DFT results

1. tetragonal Sc2AgLiTe4 in I-4, no. 82: PET-OMAD-S (machine-learned potential) C44 8.99 GPa, VRH Poisson's ratio 0.402, isotropic aggregate VP 3.080 km/s, vt (polycrystal) 1.247 km/s, ΘD (elastic) 131.5 K
2. Ga2AlB2Sb5 in R3m: GGA-PBEsol C44 33.29 GPa, VRH Poisson's ratio 0.257, Vickers hardness (empirical model) 5.596 GPa, isotropic aggregate VP 4.550 km/s, vt (polycrystal) 2.603 km/s, ΘD (elastic) 297.7 K
3. rhombohedral LuCaSeS in R3m, no. 160: PET-MAD-S 1.6 (machine-learned potential) C44 61.25 GPa, VRH Poisson's ratio 0.257, isotropic aggregate VP 4.679 km/s, vt (polycrystal) 2.676 km/s, ΘD (elastic) 314.1 K
4. rhombohedral Al3In2P3Sb2 in R3m, no. 160: PET-OMAD-S (machine-learned potential) C44 22.52 GPa, VRH Poisson's ratio 0.310, Vickers hardness (empirical model) 3.973 GPa, isotropic aggregate VP 4.767 km/s, vt (polycrystal) 2.501 km/s, ΘD (elastic) 282.8 K
5. rhombohedral ZrLaN2 in R-3m, no. 166: MACE-MPA-0 (machine-learned potential) C44 112.2 GPa, VRH Poisson's ratio 0.246, isotropic aggregate VP 6.809 km/s, vt (polycrystal) 3.953 km/s, ΘD (elastic) 533.0 K
6. trigonal ThCs2Br6 in P-3m1, no. 164: PET-OMat-S (machine-learned potential) C44 1.05 GPa, maximum phonon frequency at Γ (simulation cell) 178.5 cm^-1, VRH Poisson's ratio 0.338, isotropic aggregate VP 1.610 km/s, vt (polycrystal) 0.797 km/s, ΘD (elastic) 76.45 K
7. AgIn2SnBi in P3m1: MACE-MPA-0 (machine-learned potential) C44 15.04 GPa, VRH Poisson's ratio 0.407, isotropic aggregate VP 2.561 km/s, vt (polycrystal) 1.014 km/s, ΘD (elastic) 111.7 K
8. tetragonal TlGaCu2S4 in I-42m, no. 121: GGA-PBEsol C44 39.66 GPa, VRH Poisson's ratio 0.334, isotropic aggregate VP 4.545 km/s, vt (polycrystal) 2.270 km/s, ΘD (elastic) 279.6 K
9. Si3C2Ge in I-4m2: PET-MAD-S 1.6 (machine-learned potential) C44 115.7 GPa, VRH Poisson's ratio 0.253, Vickers hardness (empirical model) 14.58 GPa, isotropic aggregate VP 8.744 km/s, vt (polycrystal) 5.029 km/s, ΘD (elastic) 705.2 K
10. tetragonal Cd5OTe4 in I-4m2, no. 119: PET-OMAD-S (machine-learned potential) C44 7.91 GPa, VRH Poisson's ratio 0.402, isotropic aggregate VP 3.156 km/s, vt (polycrystal) 1.276 km/s, ΘD (elastic) 139.5 K
11. tetragonal NiFe7N2 in I4/mmm, no. 139: PET-OMat-S (machine-learned potential) C44 47.67 GPa, VRH Poisson's ratio 0.331, isotropic aggregate VP 5.566 km/s, vt (polycrystal) 2.797 km/s, ΘD (elastic) 423.3 K
12. Na2Ba in P63/mmc: PET-OMAD-S (machine-learned potential) C44 1.17 GPa, VRH Poisson's ratio 0.389, isotropic aggregate VP 1.942 km/s, vt (polycrystal) 0.828 km/s, ΘD (elastic) 79.10 K